{"compound": "α-cristobalite SiO2(101) with 4.9 single silanols per nm²", "system": "etch step (*O)3SiF + HF(g) + H2O(g) → (*O)2SiF2 + *OH + H2O(g) (HF breaking the Si-O back bond, with H2O as the proton's relay; biaxially strained by +2%), 1.70 nm² cell", "method": "transition-state theory on HSE06-D3(BJ)//r2SCAN+rVV10", "remark": "r2SCAN+rVV10 missed its lab check on barriers; a higher saddle may lie on the way; a lower path may exist", "log₁₀ of the surface reaction rate constant k (s⁻¹) from the adsorbed state at 25 °C": -10.8, "log₁₀ of the surface reaction rate constant k (s⁻¹) from the adsorbed state at 250 °C": -1.4, "log₁₀ of the surface reaction rate constant k (s⁻¹) from the adsorbed state at 600 °C": 3.5}
{"compound": "β-Si3N4(0001) with 6.0 NH2 and 6.0 NH per nm²", "system": "etch step (*N)HfF3 + HF(g) + H2O(g) → *NH + HfF4(g) + H2O(g) (HF breaking the last Hf-N back bond, with H2O as the proton's relay; once the site has reacted with 2 HF; Hf in place of the reacting Si atom; the site also has a dative bond to *NH2), 1.50 nm² cell", "method": "transition-state theory on r2SCAN+rVV10", "remark": "this method missed its lab check on barriers; a higher saddle may lie on the way; the products lie above the transition state", "log₁₀ of the surface reaction rate constant k (s⁻¹) from the adsorbed state at 25 °C": -5.6, "log₁₀ of the surface reaction rate constant k (s⁻¹) from the adsorbed state at 250 °C": 2.0, "log₁₀ of the surface reaction rate constant k (s⁻¹) from the adsorbed state at 600 °C": 5.9}